Computed values

Q: What does HSE06 on r2SCAN geometries give for an O atom (bonded to 2 In and 1 Zn; 3.79 Å from the defect) at an O vacancy (charge +2; the missing O was bonded to 1 Ga and 2 Zn; nearest metals Zn at 2.1 Å, Ga at 2.1 Å, Zn at 2.9 Å, In at 2.9 Å and Ga at 3.1 Å) in a-InGaZnO4 model prepared by cooling at 3 K/ps (remark: such values missed their lab check; a learned potential made the glass; includes a lasting rearrangement of the glass)?
A: The electric quadrupole coupling constant C_Q of the O-17 nucleus is 4.74 MHz.

Task: estimate the RPBE on r2SCAN geometries result for interstitial Pd (Pd_i) diffusion in tetragonal Ta4N3 (I4/mmm, #139) (vacancy-ordered B1 superstructure) (remark: not checked against measurements).
Answer: barrier to migration parallel to the (001) plane 3.94 eV, upper bound on the 3D migration barrier 4.26 eV and transition-state solution energy of Pd, highest saddle, vs. elemental bulk Pd 8.49 eV